DFT results

[r²SCAN on r²SCAN+rVV10 geometries] hydroxylated monoclinic HfO₂(1̄11) surface (2.3 terminal OH/nm², 2.3 bridging OH/nm²), O atom (bonded to H and C, and to Hf of the surface; donating an H bond to O) of intact adsorbed EtOH, adsorbate coverage of 0.76 per nm²: ground-state partial charge on O from Bader analysis = -1.26 e, O Bader charge (core-hole state, incl. hole charge) = -0.79 e, adsorbate Bader electron gain in the core-hole state (overstates charge transfer) = 0.18
[r²SCAN on r²SCAN+rVV10 geometries] α-cristobalite SiO₂(101) with 4.9 Q³ silanols/nm², O atom (in C9H24HfN3O3; bonded to O and C; accepting 2 H bonds from O) of the adsorbed product of the step O-Hf(NEtMe)3* + O3 → O-Hf(NEtMe)2(NMeCHMe-OOOH)* (earlier: Hf(NEtMe)4 binds at O-H and loses NEtMe as HNEtMe), adsorbate coverage of 0.61 per nm² (remark: the product may have lower forms; less sure, as electrons probably drifted into a level that the hole pulls down): O Bader charge (core-hole state, incl. hole charge) = -0.40 e, adsorbate Bader electron gain in the core-hole state (overstates charge transfer) = 0.12
[r²SCAN on r²SCAN+rVV10 geometries] amorphous Al2O3 with 7.2 F per nm², surface O atom (bonded to 3 Al; 2.1 Å below the surface's top heavy atom; one of 7 alike) (remark: one small patch, and a learned potential made the glass; the surface is metastable, as it has a lower form): ground-state partial charge on O from Bader analysis = -1.65 e, O Bader charge (core-hole state, incl. hole charge) = -0.92 e, spread of the O 1s initial-state shifts across like atoms (highest minus lowest) = 1.24 eV
[r²SCAN on r²SCAN+rVV10 geometries] bare amorphous InGaZnO4, surface O atom (bonded to Ga, Zn and In, and to In of the adsorbate; 1.9 Å below the adsorbate-free surface's top heavy atom) beside intact adsorbed In(NMe2)3, coverage 0.86 per nm² (remark: one small patch, and a learned potential made the glass): ground-state partial charge on O from Bader analysis = -1.29 e, O Bader charge (core-hole state, incl. hole charge) = -0.82 e